amorphous In-Zn oxide (In:Zn = 5:1), O atom (bonded to 3 In and 1 Zn at 2.00 to 2.43 Å), defect-free, quenched sample 4 / r2SCAN (remark: such values missed their lab check; a learned potential made the glass) / ¹⁷O quadrupolar coupling constant C_Q 5.57 MHz / η (EFG) 0.03
amorphous In-Ga oxide (In:Ga = 1:5), O atom (bonded to 3 Ga at 1.87 to 1.92 Å), defect-free, quenched sample 7 / HSE06 on r2SCAN geometries (remark: such values missed their lab check; a learned potential made the glass) / ¹⁷O quadrupolar coupling constant C_Q 5.82 MHz
amorphous indium zinc oxide with an atomic In:Zn ratio of 2:1, O atom (bonded to 3 In and 1 Zn at 2.05 to 2.27 Å), pristine, quenched model 4 / r2SCAN (remark: such values missed their lab check; a learned potential made the glass) / ¹⁷O quadrupolar coupling constant C_Q 3.64 MHz / η (EFG) 0.84
a-InGaZnO4 (cooling rate 270 K/ps), O atom (bonded to 1 In, 1 Ga and 2 Zn; 3.06 Å from the defect) at an O vacancy with one H 4.0 Å away (charge +1; as H on metal; the missing O was bonded to 1 In and 2 Zn; the metals nearest to the vacant site are Zn at 1.8 Å, In at 2.2 Å, Zn at 2.3 Å, In at 2.8 Å and Ga at 3.1 Å) / LAK on r2SCAN geometries (remark: such values missed their lab check; a learned potential made the glass; includes a lasting rearrangement of the glass) / ¹⁷O quadrupolar coupling constant C_Q 1.90 MHz
amorphous gallium zinc oxide with an atomic Ga:Zn ratio of 5:1, O atom (bonded to 3 Ga at 1.88 to 1.94 Å), pristine, quenched model 3 / r2SCAN (remark: such values missed their lab check; a learned potential made the glass) / ¹⁷O quadrupolar coupling constant C_Q 5.49 MHz / η (EFG) 0.12
amorphous form of Ga2O3, O atom (bonded to 3 Ga; 3.67 Å from the defect) at interstitial H (charge -1; as H on metal; nearest metals Ga at 1.5 Å, Ga at 2.6 Å, Ga at 3.4 Å, Ga at 3.4 Å and Ga at 3.5 Å) / r2SCAN (remark: such values missed their lab check; a learned potential made the glass; usually not the lowest form at this charge) / ¹⁷O quadrupolar coupling constant C_Q 5.19 MHz / η (EFG) 0.38
amorphous In-Ga-Zn oxide (In:Ga:Zn = 3:1:1), O atom (bonded to 1 In, 1 Ga and 1 Zn; to 2 In, 1 Ga and 1 Zn without the defect; 3.07 Å from the defect) at an O vacancy with one H 2.7 Å away (charge -1; as H on metal; the missing O was bonded to 2 In and 1 Ga; the metals nearest to the vacant site are In at 1.5 Å, Ga at 1.7 Å, In at 2.9 Å, Zn at 3.2 Å and In at 3.3 Å) / HSE06 on r2SCAN geometries (remark: such values missed their lab check; a learned potential made the glass; metals trap two of the electrons, and in HSE06 such forms are almost never as stable as charge +1; includes a lasting rearrangement of the glass) / ¹⁷O quadrupolar coupling constant C_Q 6.07 MHz
amorphous In-Ga oxide (In:Ga = 1:1), O atom (bonded to 3 In at 2.10 to 2.18 Å), defect-free, quenched sample 7 / HSE06 on r2SCAN geometries (remark: such values missed their lab check; a learned potential made the glass) / ¹⁷O quadrupolar coupling constant C_Q 5.99 MHz